## Co6Zn2CdSi3 (space group Cmmm)
PET-OMat-S (machine-learned potential) results
volume: 11.8 Å³ per atom